Simulation summary

compound	system	method	remark	log10(θ) at adsorption-desorption equilibrium for the intact molecule, 250 °C, reactions ignored
amorphous HfO2 with 6.7 OH/nm²	(ethylcyclopentadienyl)(pyrrolyl)ruthenium adsorbed, 1.19 nm² slab cell, gas phase at 10 Pa	transition-state theory on optB88-vdW//r2SCAN+rVV10	not checked against measurements; one patch of a glass that a learned potential made	0.0
amorphous SiO2 with 4.1 OH/nm²	bis(cyclopentadienyl)ruthenium adsorbed on a full inhibitor layer of bis(dimethylamino)dimethylsilane (bound by SiMe2(NMe2)2 + H* → SiC4H12N* + C2H7N; 2.1 per nm²), less one molecule per cell,, 1.45 nm² slab cell, gas phase at 10 Pa	transition-state theory on rev-vdW-DF2//r2SCAN+rVV10	not checked against measurements; one patch of a glass that a learned potential made; the reference layer relaxed to a lower form; the slab has a lower form; with estimated vibrations	-7.2
bare Mo(110)	H2 adsorbed on a full inhibitor layer of acetylacetone (enol) (bound by Hacac → C5H7O2* + ½ H2; 3.3 per nm²), 1.54 nm² cell, gas at 10 Pa	transition-state theory on rev-vdW-DF2//r2SCAN+rVV10	r2SCAN+rVV10 missed its lab check on layers' densities and losses	-6.9
bare (110) face of tungsten	bis(tert-butylimido)bis(dimethylamido)molybdenum adsorbed on a full inhibitor layer of butanethiol (bound by BuSH → C4H9* + S* + ½ H2; 2.7 per nm²), less one molecule per cell,, 1.48 nm² slab cell, gas phase at 10 Pa	transition-state theory on optB88-vdW//r2SCAN+rVV10	not checked against measurements; with estimated vibrations	-4.3
clean TiN(100)	imidazole adsorbed, 1.16 nm² slab cell, gas phase at 10 Pa	transition-state theory on optB88-vdW//r2SCAN+rVV10	not checked against measurements; its electronic state is in doubt	-2.7
a-Si3N4 with an areal density of 4.3 per nm² for NH2 and 4.3 per nm² for NH	benzaldehyde adsorbed, 1.16 nm² slab cell, gas phase at 10 Pa	transition-state theory on rev-vdW-DF2//r2SCAN+rVV10	not checked against measurements; one patch of a glass that a learned potential made; the slab has a lower form	-7.0
amorphous Al2O3 with 7.2 OH/nm²	H2 adsorbed on a full inhibitor layer of bis(dimethylamino)dimethylsilane (bound by SiMe2(NMe2)2 + H* → SiC4H12N* + C2H7N; 1.8 per nm²), 1.11 nm² slab cell, gas phase at 10 Pa	transition-state theory on optB88-vdW//r2SCAN+rVV10	r2SCAN+rVV10 missed its lab check on layers' densities and losses; one patch of a glass that a learned potential made; the slab has a lower form	-8.8
bare (0001) face of ruthenium	dichlorobis(cyclopentadienyl)hafnium adsorbed on a full inhibitor layer of acetic acid (bound by AcOH → C2H3O2* + ½ H2; 7.6 per nm²), 1.57 nm² slab cell, gas phase at 10 Pa	transition-state theory on r2SCAN+rVV10	not checked against measurements; with estimated vibrations	-10.1
bare Cu(111)	tetrakis(dimethylamido)hafnium adsorbed on a full inhibitor layer of 1,2,4-triazole (bound by triazole → C2H2N3* + ½ H2; 5.4 per nm²), less one molecule per cell,, 1.48 nm² cell, gas at 10 Pa	transition-state theory on r2SCAN+rVV10	not checked against measurements; a better pose may have been missed; the inhibitors move aside, over an unknown barrier; with estimated vibrations	-4.1
hydroxylated monoclinic ZrO2(-111), with 4.5 bridging OH per nm²	HfCl4 adsorbed on a full inhibitor layer of butanal (bound by butanal + H* → C4H9O*; 3.0 per nm²), less one molecule per cell,, 1.33 nm² cell, gas at 10 Pa	transition-state theory on optB88-vdW//r2SCAN+rVV10	not checked against measurements; with estimated vibrations	0.0